* Ti4CN2 (I4/mmm): DFT-LDA density of states within about 0.2 eV of the Fermi level 0.592 states/eV per atom
* Pt₂PdRuGe₂Si₂ (Pm, No. 6): AM05 density of states within about 0.2 eV of the Fermi level 0.306 states/eV per atom
* AlCu (R-3m), +1.5% uniaxial strain along [0001]: AM05 density of states within about 0.2 eV of the Fermi level 0.329 states/eV per atom, mean Fermi velocity 9.191 10⁵ m/s
* WZrSe₃Te (P3m1, No. 156), lattice parameters set to WMoSe₃Te values: SCAN density of states within about 0.2 eV of the Fermi level 0.316 states/eV per atom
* Ti₃NbN₄ (titanium niobium nitride) (I4/mmm, No. 139), -0.5% biaxial strain parallel to (110): DFT (PBEsol) density of states within about 0.2 eV of the Fermi level 0.435 states/eV per atom
* PtV₂P₂Br₂ (C2/m, No. 12), +1% uniaxial strain parallel to [100]: DFT (PBE) density of states within about 0.2 eV of the Fermi level 0.518 states/eV per atom, energy relative to the unstrained cell 0.697 meV/atom, uniaxial stress, positive in tension 1.291 GPa
* CaNi2Ge2 (I4/mmm): LAK density of states within about 0.2 eV of the Fermi level 0.590 states/eV per atom
* RuNi2Ge (Fm-3m): DFT (PBE) density of states within about 0.2 eV of the Fermi level 1.319 states/eV per atom, mean Fermi velocity 1.693 10⁵ m/s